First-principles data

Q: What does r²SCAN+rVV10 give for a surface O atom (bonded to Si, and to Si of the adsorbate; 0.1 Å above the adsorbate-free surface's top heavy atom) beside the adsorbed product of the step O-SiMe2(NMe2)* + H → O-SiMe(NMe2)* + CH4 (earlier: SiMe2(NMe2)2 binds at O-H and loses NMe2 as HNMe2) on α-cristobalite SiO2(101) with 4.9 single silanols per nm² (coverage 0.61 per nm²) (remark: the product may have lower forms)?
A: The interatomic distance between bonded O and Si atoms is 1.61 Å and the distance from surface O to the bonded Si atom of the adsorbate is 1.64 Å.